First-principles data

V$_4$AgGaC$_2$ (P$\bar{6}$m2), B substitutional on C, 1 of 8 replaced; HSE06; DOS near E$_F$ (about ±0.4 eV) 0.406 states/eV per atom
TiPt$_8$ (I4/mmm), Au substitutional on Pt (next to 11 Pt and 1 Ti), 6.25% Au doping; HSE06; DOS near E$_F$ (about ±0.4 eV) 0.630 states/eV per atom
Ag$_6$InSb (I4/mmm); r2SCAN; DOS near E$_F$ (about ±0.4 eV) 0.254 states/eV per atom
CuAuSn (F$\bar{4}$3m), neutral Au-on-Cu antisite, 24-site supercell; LDA; DOS near E$_F$ (about ±0.4 eV) 0.348 states/eV per atom
TaVGe (P$\bar{6}$2m), Cr substitutional on vanadium, 1 of 9 replaced; r2SCAN; DOS near E$_F$ (about ±0.4 eV) 0.449 states/eV per atom; electron spin polarization in an energy window around E$_F$ -19.40 %; total magnetic moment per cell 11.56 μB; highest spin magnetic moment among all atomic sites 2.666 μB
Sr$_2$Rh$_4$InAs$_3$ (C222), Pt substitutional on Rh (site 2 of 3), 1 of 12 replaced; PBEsol; DOS near E$_F$ (about ±0.4 eV) 0.613 states/eV per atom
B2 TiRu (Pm-3m), Cd substituting for Ti, 1 in 16; HISS; DOS near E$_F$ (about ±0.4 eV) 0.173 states/eV per atom
hexagonal Pd2Ge (P-62m), Al substituting for Pd (4-fold site), 16.7% Al; MS-PBEl; DOS near E$_F$ (about ±0.4 eV) 0.416 states/eV per atom